According to PBEsol, Hf4Mo2BN (space group No. 164) (remark: doubtful: it includes the strain energy of another functional's geometry) has a formation energy per atom of -0.45 eV/atom.